DFT results

LC-ωPBE-D3(BJ)/SMD//B3LYP-D4 gives the aqueous cleavage of the Ga-O bond of Ga(OH)2(H2O)-OSn(OH)3 (a cluster model of an oxide of In, Ga, Zn or Sn, such as IGZO or ITO) by oxalic acid (3 extra explicit H2O, [etchant] = 1 M, incoming ligand coordinates to the metal first) (remark: this method missed its lab check; includes the metal's uptake of water; the metal may hold too few waters; forms with a further bridge, which can be much lower, were left out) a relative Gibbs energy of the pre-reactive complex (25 °C, separated reactants as zero) of -65.8 kJ mol⁻¹, a first transition-state free energy referenced to the reactants at infinite separation (gallium–oxygen bond formation, 25 °C) of -60.7 kJ mol⁻¹, a free-energy difference at 25 °C (first intermediate, with the bond intact and a non-water entering group attached to the metal, minus separated reactants) of -76.2 kJ mol⁻¹, a ΔG_TS2 relative to the free reactants (Ga-O bond forming, T = 25 °C) of -64.1 kJ mol⁻¹, a Gibbs energy of the 2nd intermediate with respect to the infinitely separated reactants at 25 °C (bond retained, new group other than water coordinated to the metal) of -125.3 kJ mol⁻¹ and a TS3 free energy vs. free reactants (Ga-O bond rupture, 25 °C) of -62.5 kJ mol⁻¹.
r²SCAN gives an O atom (bonded to 3 Ga; 3.43 Å from the defect) at interstitial H (charge -1; as H on metal; nearest metals Ga at 1.6 Å, Ga at 2.6 Å, Ga at 3.1 Å, Ga at 3.2 Å and Ga at 3.3 Å) in amorphous In-Ga oxide (In:Ga = 1:5) (remark: not checked against measurements; a learned potential made the glass; usually not the lowest form at this charge; without the cell's charged background, about 0.2 eV higher per unit of positive charge; with the core hole its sign may differ) an initial-state oxygen 1s core-electron binding energy minus its mean value in the film without defects of -0.84 eV and an initial-state contribution to the O 1s binding energy shift, referenced to the same atom with no defect present of -0.49 eV.
r²SCAN ΔSCF on r²SCAN+rVV10 geometries predicts that a Si atom (bonded to 4 H) of intact adsorbed SiH4 on 0.5 ML O(3-fold hollow)/Mo(110)-(2×1) (adsorbed at an areal density of 0.89/nm²) (remark: its lab check passed, but had no case like this; at best metastable, as a reacted form is lower) has a Si 2p3/2 core-level binding energy relative to EF (calibrated against one experimental peak) of 100.44 eV.
harmonic transition-state theory on RPBE//rev-vdW-DF2 gives the reaction Hf(Cp)* → Hf(cyclo[CCHCHCHCH])* + H* on Si-terminated HfSi(210) (axes b < c < a) a 200 °C forward rate constant, log10(k/s⁻¹) of 2.6, a 300 °C forward rate constant, log10(k/s⁻¹) of 4.3, a 400 °C forward rate constant, log10(k/s⁻¹) of 5.5 and a log10 of the site-normalized backward rate constant in s⁻¹ at unit coverages, 300 °C of 10.5.
HISS predicts that O_i in a-In-Ga-Zn-O (In:Ga:Zn = 4:1:1) (site with a peroxide configuration at q = 0, O–Zn = 2.01 Å and O–In = 2.21, 2.65 Å on one O, O–In = 2.20, 2.26 Å on the other) (remark: a learned potential made the glass; not checked against measurements, and a related check on crystals missed; a single hole may be bound too weakly; one site in one model; includes a lasting rearrangement of the glass) has a (0/−1) charge transition level below the CBM of 0.19 eV, a (−1/−2) charge transition level below the CBM of 1.21 eV, a (0/−1) charge transition level above the VBM of 3.02 eV and a (−1/−2) charge transition level above the VBM of 2.00 eV.
PBEsol gives palladium bismuth sulfide (Pd3Bi2S2) (C2/m, No. 12) (r2SCAN-relaxed structure, c < b < a) a ρ×λ figure of merit (constant mean free path, from the isotropic average of the conductivity tensor) of 24.5 ×10⁻¹⁶ Ω m².
LAK on r²SCAN geometries gives an In atom (bonded to 6 O at 2.10 to 2.25 Å) in amorphous In-Ga-Zn-O (In:Ga:Zn = 3:1:2) (quenched, defect-free, sample ID 1) (remark: such values missed their lab check, which had only other elements; a learned potential made the glass; the sign means little, as η is near 1) a nuclear quadrupole interaction constant C_Q(¹¹⁵In) of 145 MHz.
one-shot HSE06 on r²SCAN+rVV10 orbitals and geometries predicts that a substrate-free ZrO2 film 5 cation layers thick, cut parallel to the (011) plane of the non-polar Pbcn crystal (Miller indices referred to a 5.0 × 5.6 × 5.2 Å cell, clean surface) (remark: not checked against measurements) has an E(parent bulk) − E(monoclinic P21/c bulk) of 108.6 meV per cation.